DFT results

Mn2Ga2Si (space group P-3m1), (0001) surface, 14.9 Å film by WC => E_vac − EF 4.41 eV
Al₄Ga₃MgSr₂ (space group C222, No. 21), calcium on the strontium site, 1 out of 6 by PET-MAD-S 1.6 (machine-learned potential) => ΔE_sub 0.21 eV
AgAuCaIn (space group F-43m, No. 216), (110) face, 9.8 Å thin film by r2SCAN+rVV10 (remark: doubtful: it includes the strain energy of another functional's geometry) => surface energy σ 0.88 J/m^2
CuMoTi₂ (space group P4/mmm, No. 123), (110) face, 6.7 Å thin film by DFT-PBEsol => theoretical E_gap 0.00 eV
SZr (space group P4/nmm, No. 129), scandium on the zirconium site, 1 out of 16 by r2SCAN+SOC => density of electronic states g(E) within roughly 0.4 eV on either side of the Fermi level 0.567 states/eV per atom
CuGePSe (space group R3m, No. 160), antimony on the selenium site, 1 out of 13 by r2SCAN+SOC (remark: doubtful: it includes the strain energy of another functional's geometry) => ΔE_sub 1.63 eV
AsB₄PSb₂ (space group Pmm2, No. 25), silicon on the arsenic site, 1 out of 8 by r2SCAN+D3(BJ)+SOC (remark: doubtful: it includes the strain energy of another functional's geometry) => ΔE_sub 0.39 eV
Sc2CoAl4Ge2 (space group I4/mmm), (100) surface, 4.0 Å film by DFT (LDA) => density of electronic states g(E) within roughly 0.2 eV on either side of the Fermi level 0.713 states/eV per atom
AsBaSc (space group P4/nmm, No. 129), lead on the arsenic site, 1 out of 8 by DFT-PBEsol => ΔE_sub 1.86 eV
PSr₂ (space group R-3m, No. 166) by DFT-r2SCAN => density of electronic states g(E) within roughly 0.2 eV on either side of the Fermi level 0.446 states/eV per atom, mean magnitude of the group velocity on the Fermi surface 3.935 10⁵ m/s
CaIr₂Zr (space group P4/mmm, No. 123), (110) face, 11.4 Å thin film by HSE03 => E_vac − EF 3.70 eV
Al₂Ga₂Mg (space group I4/mmm, No. 139), (100) face, 4.1 Å thin film by DFT-r2SCAN => surface energy σ 0.83 J/m^2
CaMg₂Zn₉ (space group C2/m, No. 12) by r2SCAN+D4 => density of electronic states g(E) within roughly 0.4 eV on either side of the Fermi level 0.275 states/eV per atom
Ge₂InPd₇ (space group I4/mmm, No. 139) by DFT-PBEsol => density of electronic states g(E) within roughly 0.2 eV on either side of the Fermi level 0.297 states/eV per atom, GH 53.83 GPa, Young's modulus (Voigt–Reuss–Hill average) 145.9 GPa, C11 224.8 GPa, C12 149.5 GPa, C13 132.1 GPa
In2GaAs2Sb (space group P-3m1), (10-10) surface, 10.2 Å film by DFT-HSE06 => theoretical E_gap 0.00 eV
Th3P4-type La₃S₄, carbon on the sulfur site, 1 out of 16 by DFT-PBEsol (remark: doubtful: the average over energy may be far from the value at the Fermi level itself, and can even change the other way) => density of electronic states g(E) within roughly 0.4 eV on either side of the Fermi level 0.543 states/eV per atom
Sr2Zn5Ge3 (space group Cmm2), Li substituting for Zn (next to 1 Ge and 4 Zn), 1 in 15 by r2SCAN+SOC => ΔE_sub 0.36 eV
Hf₅Se₆Te₄ (space group Cm, No. 8), ultrathin sheet, 1L by DFT (LDA) (remark: doubtful: it includes the strain energy of another functional's geometry) => ΔHf -1.06 eV/atom
Al₂Se₅ (space group C2/m, No. 12), ultrathin sheet, 1L by DFT (LDA) => hole effective mass (harmonic mean over directions) 1.477 m₀
CaMgO₆Sn₂ (space group R3, No. 146) by SevenNet-0 (machine-learned potential) => bulk modulus B0 124 GPa
NbSc₂Si₂ (space group P4/mbm, No. 127), tungsten on the scandium site, 1 out of 12 by BLYP => density of electronic states g(E) within roughly 0.4 eV on either side of the Fermi level 0.771 states/eV per atom
CoNi₂Sr (space group R-3m, No. 166), (11-20) face, 8.0 Å thin film by DFT (LDA) => density of electronic states g(E) within roughly 0.2 eV on either side of the Fermi level 1.328 states/eV per atom, DOS spin polarization near EF -57.65 %, highest spin magnetic moment among all atomic sites 1.614 Bohr magnetons
SrPdPb3 (space group Fmm2) by rMS-RPBEl => density of electronic states g(E) within roughly 0.4 eV on either side of the Fermi level 0.376 states/eV per atom
AuCa₂Si₃Zn₄ (space group P-4m2, No. 115), neutral gold self-interstitial, calculated in a cell of 30 atoms by vdW-DF3-opt1 => density of electronic states g(E) within roughly 0.4 eV on either side of the Fermi level 0.235 states/eV per atom